Formula, Method, Volume per atom [A^3/atom]
B3 BeS, AM05, 14.3